Mo4Se5Te3 (P3m1) was studied in PET-OMat-S+D3(BJ) (machine-learned potential) (remark: without LO-TO splitting), where its maximum zone-center phonon frequency (no LO-TO splitting) equals 339 cm⁻¹.
AsBi3 (Cm) was studied in rVV10, where its density of states N(E) averaged over approximately EF ± 0.2 eV equals 0.274 states/eV per atom and its average Fermi velocity equals 7.064 10⁵ m/s.
NaFeTi2O6 (#99) was studied in PBE+U, where its largest on-site spin moment equals 4.190 μ_B.
Within PBEsol, ordered Ni2Ge0.5Si0.5 (#187) is found to have a density of states N(E) averaged over approximately EF ± 0.2 eV of 0.583 states/eV per atom.
Within PET-OMat-S (machine-learned potential), Ru3RhAl4 (#229) is found to have a vL (polycrystal) of 6.446 km s⁻¹, a speed of sound (shear waves, polycrystal) of 3.562 km s⁻¹ and a θD from elastic constants of 495.8 K.
PAsO4 (#62) ((001) plane strained biaxially by -2.4%) was studied in PBE+D3(BJ) (remark: doubtful), where its direction-averaged hole mass mh (harmonic mean) equals 2.418 m_0.
Within PBEsol, Co2Ni3Si10 (#71) (+2.4% strain along the [010] axis, no transverse cell relaxation) is found to have an average nearest-neighbour interatomic distance of 2.315 Å, a d_min(Si–first shell) of 2.301 Å and a maximum distance from Si to its first-shell neighbors of 2.786 Å.
Within SCAN, Al4TeSeP2 (#42) is found to have a density of states N(E) averaged over approximately EF ± 0.2 eV of 0.306 states/eV per atom.
ordered Sn0.5Si0.5O2 (#5) ((010) plane strained biaxially by +3%) was studied in LDA, where its theoretical Eg^dir equals 3.004 eV.
Within PBE, RuO2 (P42/mnm) is found to have a density of states N(E) averaged over approximately EF ± 0.2 eV of 0.556 states/eV per atom.
In3B3N5As (#156) was studied in rSCAN, where its density of states N(E) averaged over approximately EF ± 0.4 eV equals 0.160 states/eV per atom.
Within PBEsol, Hf2ZrTiO8 (#111) (+0.75% axial strain in the [100] direction) is found to have a theoretical energy band gap of 3.37 eV.
Within MACE-MPA-0 (machine-learned potential), HfZrSi2S8 (I-4m2) is found to have a C44 of 37.21 GPa, a Poisson's ratio νH in the Hill approximation of 0.326, a vL (polycrystal) of 5.412 km s⁻¹, a speed of sound (shear waves, polycrystal) of 2.751 km s⁻¹ and a θD from elastic constants of 330.5 K.
Within WC, InGaPSb (Cm) is found to have a theoretical energy band gap of 0.00 eV.
Mn2Ir3Ni3 (#99) was studied in r2SCAN, where its magnetization M equals 0.96 μB/atom.
Within rigid-ion Morse (force field), cubic BaSnO3 (Pm-3m) is found to have a vL (polycrystal) of 6.207 km s⁻¹, a speed of sound (shear waves, polycrystal) of 3.581 km s⁻¹ and a θD from elastic constants of 490.7 K. As measured, it has a longitudinal speed of sound of 6373 m/s (cubic, ceramic, ultrasonic pulse-echo), a transverse speed of sound of 3333 m/s (cubic, single crystal, 298 K, flux-grown) and a Debye temperature of 522 K (cubic, ceramic, from elastic constants, about 95% dense, ultrasonic pulse-echo).
ordered AlSe0.75S0.25 (#156) was studied in PBE+D3(BJ), where its crystallographic density Dx equals 3.302 g/cm³, its average nearest-neighbour interatomic distance equals 2.418 Å, its unit-cell parameter a equals 3.684 Å, its unit cell dimension c equals 16.13 Å and its mean Al-site bond distance (CN = 4) equals 2.454 Å.
rutile-type MgF2 (+0.8% axial strain in the [110] direction) was studied in PBEsol+D3, where its direction-averaged hole mass mh (harmonic mean) equals 2.928 m_0, its E(ε) − E(0) equals 0.248 meV/atom and its σ_uniaxial (tensile > 0) equals 1.494 GPa.
Within PBEsol, SiC (#160) (under 3 GPa) is found to have a density of states N(E) averaged over approximately EF ± 0.2 eV of 0.160 states/eV per atom.
Hf2CN (C2/m) (-1% uniaxial strain along [100]) was studied in PBE, where its theoretical energy band gap equals 0.00 eV.
BaTiS3 (#156) was studied in optB88-vdW, where its theoretical energy band gap equals 0.67 eV. Measurements on BaTiS3 (hexagonal, P63cm) find a band gap of 0.3 eV (approximate value).
Within r2SCAN, Ba2TiSnO6 (#123) (+4.5% strain along the [110] axis, no transverse cell relaxation) is found to have an average nearest-neighbour interatomic distance of 2.201 Å, a d_min(Ti–first shell) of 1.954 Å and a maximum distance from Ti to its first-shell neighbors of 2.083 Å.
AlB2-type MoB2 (shear strain of +1.5% between the [0001] and [11-20] directions) was studied in r2SCAN (remark: doubtful: differences from other cells or methods may come from unequal k-meshes, smearings or other settings; without LO-TO splitting), where its maximum zone-center phonon frequency (no LO-TO splitting) equals 850 cm⁻¹.
TiO2 (#227) was studied in GLLB-SC, where its theoretical energy band gap equals 5.75 eV. In the lab, TiO2 (phase not stated) shows a band gap of 3.2 eV (bulk).
ordered Ga0.5Al0.5Sb (#156) was studied in r2SCAN, where its C33 equals 120.4 GPa, its C44 equals 26.64 GPa, its Poisson's ratio νH in the Hill approximation equals 0.247, its Vickers hardness (empirical model) equals 4.993 GPa, its vL (polycrystal) equals 4.509 km s⁻¹ and its speed of sound (shear waves, polycrystal) equals 2.613 km s⁻¹. Experiment gives Ga0.5Al0.5Sb (alloy, F-43m) a Knoop hardness of 335 kgf/mm², or 3.29 GPa (polycrystal).
Within PBEsol, Pb2SnTiO6 (#225) ((001) plane strained biaxially by -1.5%) is found to have a crystallographic density Dx of 8.967 g/cm³, an average nearest-neighbour interatomic distance of 2.113 Å, a d_min(Pb–first shell) of 2.784 Å, a maximum distance from Pb to its first-shell neighbors of 2.823 Å and an out-of-plane strain normal to (001) of 1.238 %.
Within PW91, galena (PbS) (Fm-3m) (+4.5% uniaxial strain along [110], other dimensions held) is found to have an E(ε) − E(0) of 14.22 meV/atom and a σ_uniaxial (tensile > 0) of 3.678 GPa.
Within PBE, Cd5ZnO6 (P2/m) is found to have a volume per atom of 13.1 Å^3/atom.
CoO (#119) (shear strain of +1.2% between the [110] and [001] directions) was studied in SevenNet-0 (machine-learned potential) (remark: doubtful), where its E(ε) − E(0) equals 0.216 meV/atom and its shear stress τ equals 0.504 GPa.
Within HSE06@PBE, ordered AlP0.2As0.8 (#8) is found to have a theoretical energy band gap of 2.10 eV.
Al2O3 (#160) ((0001) plane strained biaxially by +1.5%) was studied in r2SCAN, where its unit-cell parameter a equals 3.048 Å, its unit cell dimension c equals 17.21 Å, its crystallographic density Dx equals 3.669 g/cm³, its average nearest-neighbour interatomic distance equals 1.874 Å, its d_min(Al–first shell) equals 1.760 Å and its maximum distance from Al to its first-shell neighbors equals 2.004 Å. In the lab, unstrained Al2O3 (corundum, R-3c) shows a density of 3.98 g/cm³.
Within PBEsol, ordered In0.25Al0.75 (#187) (constrained to the CdAl3 lattice) is found to have a minimum optical phonon frequency ω_min at the Γ point (imaginary modes negative) of 44.63 cm⁻¹.